First-principles data

* TiSi2O6 (C2, monoclinic), on the lattice of Si2GeO6: GGA-PBE (remark: doubtful) average electron effective mass 4.55 m₀
* InGaO3 (R3c): GGA-PBE average electron effective mass 0.16 m₀
* HfZr3O8 (Amm2, orthorhombic), at 15 GPa: GGA-PBE average electron effective mass 0.79 m₀
* Mg3ZnSi2O8 (R-3m, rhombohedral), +1.6% biaxial strain in the (0001) plane: GGA-PBE average electron effective mass 0.34 m₀
* YScAlN3 (Cm, monoclinic), +3% uniaxial strain along [010], other dimensions held: LDA (remark: doubtful) average electron effective mass 0.31 m₀
* GeSi3O8 (Cmmm, orthorhombic): WC average electron effective mass 0.40 m₀
* Ge3SiO8 (R-3), +2.4% biaxial strain in the (0001) plane: GGA-PBE average electron effective mass 0.18 m₀
* defect chalcopyrite HgGa2S4 (I-4), +1% uniaxial strain along [001]: SCAN average electron effective mass 0.21 m₀
* RbLiF2 (C2/c, monoclinic): GGA-PBEsol average electron effective mass 0.54 m₀
* YSc2InN4 (R3m, rhombohedral), +1.5% biaxial strain in the (0001) plane: r²SCAN average electron effective mass 0.46 m₀
* GaAl2PAs2 (I-4m2, tetragonal): GGA-PBE average electron effective mass 0.12 m₀
* YGaAl2N4 (Cm, monoclinic): LAK average electron effective mass 0.27 m₀
* In2As3Al3N8 (Pm, monoclinic): GGA-PBE average electron effective mass 0.46 m₀
* Ba3SrMo4O16 (P1), -0.75% biaxial strain in the (010) plane: r²SCAN (remark: doubtful) average electron effective mass 2.60 m₀
* Ge3Si3N8 (P-6, hexagonal), -2% biaxial strain in the (0001) plane: GGA-PBEsol average electron effective mass 0.39 m₀
* K5AgSe3 (P-62m, hexagonal): LDA average electron effective mass 0.23 m₀